Simulation summary

[PBEsol] Ga₃P₂As (P3m1), neutral As-on-P antisite defect (As_P) (site 2 of 2), 24-site supercell: mean radial shift ⟨Δr⟩ of the defect's first neighbours (negative if inward) = 0.058 angstrom, maximum host-atom displacement = 0.080 angstrom
[PET-MAD-S 1.6 (machine-learned potential)] Sn₂Si₃C₄Ge (P3m1), neutral C vacancy (V_C) (next to 3 Si and 1 Sn), vs. pure elements, 40 atoms/cell: defect formation enthalpy ΔHf = 1.9 eV
[PBEsol] ilmenite-type sodium niobate(101̄1) slab (R3̄), t_film = 17.7 Å: EA = 2.7 eV
[PBEsol] TiSiN₂O (Cc), neutral Si-on-Ti antisite defect (Si_Ti), 40-site supercell: mean radial shift ⟨Δr⟩ of the defect's first neighbours (negative if inward) = -0.149 angstrom, maximum host-atom displacement = 0.202 angstrom